Simulation summary

formula; symmetry; theory; result
tetragonal Ag6Al; I4/mmm; r²SCAN; bulk modulus 105 GPa
tetragonal Hf2ZrNi4Bi4; I-42m; r²SCAN; "mean Bader charge (Hf) 1.56 e; mean Bader charge (Zr) 1.52 e; mean Bader charge (Ni) -0.77 e; mean Bader charge (Bi) -0.39 e"
rhombohedral Na2NbI6; R-3; HSE; theoretical band gap 1.09 eV
tetragonal Mg2AuSn; P4/mmm; r²SCAN; "reflectance (450 nm) 74 %; reflectance (550 nm) 75 %; reflectance (633 nm) 84 %; reflectance (650 nm) 85 %"
monoclinic TlCd2InCl8; C2/m; r²SCAN+rVV10; "field gradient Vzz (Tl) -12.0 ×10²¹ V/m²; field gradient's asymmetry (Tl) 0.24; field gradient Vzz (Cd) -5.30 ×10²¹ V/m²; field gradient's asymmetry (Cd) 0.00; field gradient Vzz (In) -3.34 ×10²¹ V/m²; field gradient's asymmetry (In) 0.11"
orthorhombic MgFeP; Pnma; r²SCAN; "elastic constant (C44) 81.6 GPa; elastic constant (C55) 62.5 GPa; elastic constant (C66) 59.9 GPa"
NaLi2TlI4; I-42m; r²SCAN+rVV10 shifted to the HSE06 gap; "refractive index at 589 nm (across c) 1.90; refractive index at 589 nm (along c) 1.93"
hexagonal Zr3RhPt2Al3; P-62m; r²SCAN; "elastic constant (C11) 239 GPa; elastic constant (C12) 107 GPa; elastic constant (C13) 152 GPa; elastic constant (C33) 182 GPa; elastic constant (C44) 88.4 GPa"
orthorhombic Ba3Pt3Zn; Cmcm; r²SCAN; formation energy -0.77 eV/atom
orthorhombic Nb3PN; Cmcm; r²SCAN; formation energy -1.05 eV/atom
Pb3V4O3F19; Cc; r²SCAN+U; "electrons per atom (filled shells, Pb 6s) 1.9; band centre from the valence band top (filled shells, Pb 6s) -5.42 eV; electrons per atom (filled shells, Pb 6p) 0.6; band centre from the valence band top (filled shells, Pb 6p) -4.85 eV; electrons per atom (filled shells, V 3d) 2.7; band centre from the valence band top (filled shells, V 3d) -4.66 eV"
trigonal SrMg2FeH8; P-3m1; r²SCAN shifted to the HSE06 gap; "onset of direct absorption at 1 per μm 4.32 eV; theoretical onset above band gap 0.46 eV; onset of direct absorption at 10 per μm 5.80 eV; direct absorption at 589 nm 0.00 per μm; efficiency of an ideal solar cell 0.5 μm thick by direct absorption 0.0 %"
tetragonal Fr3RbS2; P-4m2; r²SCAN+rVV10; "quadrupole coupling size (S) 1.70 MHz; highest NQR line (S) 0.977 MHz"
orthorhombic MgRhPt2; Cmmm; r²SCAN; "mean Bader charge (Mg) 1.63 e; mean Bader charge (Rh) -0.04 e; mean Bader charge (Pt) -0.80 e"
orthorhombic Y2Pd4Ga3; Cmce; r²SCAN; "mean Bader basin volume (Y) 15.3 Å³; mean Bader basin volume (Pd) 21.0 Å³; mean Bader basin volume (Ga) 15.2 Å³"
orthorhombic GdPtAl; Pnma; r²SCAN; "electrons per atom (filled shells, Gd 5d) 2.1; band centre from the Fermi level (filled shells, Gd 5d) -2.84 eV; electrons per atom (filled shells, Gd 4f) 7.1; band centre from the Fermi level (filled shells, Gd 4f) -5.35 eV; electrons per atom (filled shells, Pt 5d) 8.9; band centre from the Fermi level (filled shells, Pt 5d) -3.94 eV"